First-principles data

- Ta2GaC MAX phase (space group #194), substitutional Y impurity at the Ta site, 1 in 16: optPBE-vdW density of states within about 0.4 eV of the Fermi level 0.374 states/eV per atom
- (101)-oriented Hf4CuGa surface (space group #124), 4.0 Å film: DFT (PBEsol) calculated band gap 0.00 eV
- RaMnSbF (space group P4/nmm), (100) surface, 9.0 Å film: DFT (r2SCAN) (remark: not the ground state) density of states within about 0.2 eV of the Fermi level 0.272 states/eV per atom, spin polarisation near the Fermi level 24.69 %, largest spin moment on one atom 3.622 μB
- Y3In2N5 (space group #71): WC calculated band gap 0.81 eV
- (110)-oriented Mg2PtSn surface (space group #123), 6.6 Å film: DFT (PBEsol) surface energy 0.97 J/m2
- (100)-oriented TiAgAl2 surface (space group #119), 5.8 Å film: PBEsol+SOC surface energy 1.76 J/m2
- ordered Ga0.5Al0.5Te (space group #187), substitutional Zn impurity at the Ga site, 1 in 8: HSE06+D3(BJ) calculated gap between filled and empty levels 0.000 eV
- AgP2F12, As substituting for P in a sheet, 1 in 6: MS-PBEl work function 9.45 eV
- fergusonite YNbO4 (space group C2/c), Co substituting for Nb, 1 in 4: DFT (PBEsol) net spin moment of the cell 4 μB, largest spin moment on one atom 2.281 μB
- LaH2I (space group R-3m): rVV10 (remark: without LO-TO splitting) top optical phonon 1021 cm-1
- FeIr5 (space group #8): MACE-MPA-0 (machine-learned potential) shear modulus (Hill average) 154.0 GPa, Young's modulus (Hill average) 398.1 GPa, Poisson's ratio (Hill average) 0.293, longitudinal speed of sound in a polycrystal 5.132 km/s, transverse speed of sound in a polycrystal 2.777 km/s, elastic Debye temperature 381.9 K
- (010)-oriented BaZnGa surface (space group #62), 9.7 Å film: DFT (LDA) density of states within about 0.2 eV of the Fermi level 0.619 states/eV per atom